{"compound": "Zr₃AlC₂ MAX phase", "system": "Ti incorporated on the Al sublattice, on 1 of 6 sublattice sites", "method": "DFT-r2SCAN", "lattice constant a [Å]": 3.327, "lattice constant c [Å]": 19.94, "mean distance from the doped site to its 12 nearest neighbours [Å]": 3.189, "change in volume per atom [%]": -0.462}
{"compound": "HgTlCl (mercury thallium chloride)", "space_group": "P4/nmm, no. 129", "system": "(100) surface plane, 6.5 Å thick", "method": "WC", "calculated band gap [eV]": 1.93}